compound & symmetry & theory & result & experiment \\
\hline
AuSc2GaO5 & P-6m2 & r2SCAN meta-GGA & density 6.55 g/cm³; energy above competing phases 16 meV/atom; cohesive energy 5.87 eV/atom & - \\
ThHfN$_{2}$Te & Pmmm & r2SCAN meta-GGA & density 9.11 g/cm³; energy above competing phases 58 meV/atom; cohesive energy 6.64 eV/atom & - \\
DyIn3O6 & I212121 & r2SCAN meta-GGA & density 7.38 g/cm³; energy above competing phases 25 meV/atom & - \\
Y5Ge6 & Cmmm & r2SCAN meta-GGA & density 5.95 g/cm³; energy above competing phases 45 meV/atom; cohesive energy 4.85 eV/atom; states at Fermi level 0.38 per eV per atom & - \\
lead metastannate & Ima2 & r2SCAN meta-GGA & density 9.12 g/cm³; cohesive energy 4.49 eV/atom & PbSnO3 (phase not stated): density = 8.1 g/cm³ \\
Sr2Ga & Pnma & r2SCAN meta-GGA & density 3.78 g/cm³; energy above competing phases 36 meV/atom; cohesive energy 2.45 eV/atom; states at Fermi level 0.50 per eV per atom & - \\
Ag4Mg8ZnAl3Te16 & P1 & r2SCAN meta-GGA & density 4.53 g/cm³; energy above competing phases 33 meV/atom; cohesive energy 3.01 eV/atom; states at Fermi level 0.39 per eV per atom & - \\
Ca$_{7}$Al$_{4}$Ge$_{6}$ & Cmmm & r2SCAN meta-GGA & density 3.32 g/cm³; energy above competing phases 48 meV/atom; cohesive energy 3.66 eV/atom; states at Fermi level 0.25 per eV per atom & - \\